Calculations on one impact of a neutral 25 eV Ar atom on initially bare monoclinic HfO2(-111), after adding 10.7 HF per nm² (incident along the normal, aimed at a point 0.1 Å from the highest Hf atom, on a line that passes 1.08 Å from F 1.5 Å above the top and 1.79 Å from F 0.9 Å above the top, slab at 0 K, depths below the host's highest atom, negative above it) with r2SCAN molecular dynamics (remark: the total energy wasn't well conserved; one trajectory, not a mean) yield a PE gain (t = 1.2 fs) of -0.02 eV, a PE gain (t = 7.1 fs) of 0.10 eV, a PE gain (t = 13 fs) of 1.30 eV, a PE gain (t = 19.1 fs) of 5.40 eV, a PE gain (t = 27.3 fs) of 5.89 eV and a PE gain (t = 34.1 fs) of 11.59 eV.
Calculations on one impact of a neutral 25 eV Ar atom on hydroxylated alpha-Al₂O₃(0001) (15.3 bridging OH/nm²) (0° incidence, line of flight 1.44 Å from H located 0.8 Å above the top and 0.95 Å from O located at the top, surface temperature 0 K, depths relative to the host's highest atom, below positive) with r2SCAN molecular dynamics (remark: the total energy wasn't well conserved; one trajectory, not a mean) yield a PE gain (t = 37.4 fs) of 12.63 eV, a PE gain (t = 52.4 fs) of 15.69 eV, a PE gain (t = 128 fs) of 14.42 eV, a PE gain (t = 168.7 fs) of 11.86 eV, a PE gain (t = 197 fs) of 7.25 eV and a PE gain (t = 224.6 fs) of 7.72 eV.
Calculations on the recoil ejection of SiF(OH) from the surface of amorphous SiO₂ with free surface OH in reconstructed form, with HF added at 0.7 per nm² (COM kick to SiF(OH) along the outward normal, E_recoil = 18.65 eV, 2 Si-O bonds to slab, group's Si at depth 1.39 Å from topmost atom, A_cell = 1.45 nm², T = 0 K, one run) with r2SCAN molecular dynamics (remark: a learned potential made the glass) yield a PE gain (t = 7.19 fs) of 2.15 eV, a PE gain (t = 15.5 fs) of 5.53 eV, a PE gain (t = 23.93 fs) of 8.26 eV, a PE gain (t = 36.54 fs) of 11.27 eV, a PE gain (t = 61.71 fs) of 12.20 eV and a PE gain (t = 103.71 fs) of 14.11 eV.
Calculations on the recoil ejection of Zn from the surface of a-InGaZnO₄ with OH (reconstructed), OH → Cl at 3.4 nm⁻² (θ = 0° kick along the outward normal to Zn, 14.59 eV, anchored by 3 Zn-O and 1 Zn-Cl bonds, 1.79 Å below the highest atom, 1.16 nm² cell, 0 K, single trajectory) with r2SCAN molecular dynamics (remark: a learned potential made the glass) yield a PE gain (t = 66.41 fs) of 6.97 eV, a PE gain (t = 81.41 fs) of 8.03 eV, a PE gain (t = 96.41 fs) of 8.99 eV, a PE gain (t = 114.41 fs) of 10.14 eV, a PE gain (t = 135.41 fs) of 11.02 eV and a PE gain (t = 165.41 fs) of 11.47 eV.